DFT results

| Formula | Symmetry | Theory | Density [g/cm³] | Cohesive energy [eV/atom] | States at Fermi level [per eV per atom] |
|---|---|---|---|---|---|
| vanadium antimonide (VSb) | #63 | r2SCAN | 6.81 | 3.86 | 0.18 |